Simulation summary

TM run on Hf2ZnSnO6 (space group R3) finished: electron effective mass m* = 1.25 m_e
r2SCAN run on Pb5Ge4Si7 (space group Pm), applied [010]–[001] shear of +1.8% finished: mean density of states in a window of roughly ±0.4 eV centred on EF = 0.201 states/eV per atom, E(ε) − E(0) = 0.468 meV per atom, τ = 0.316 GPa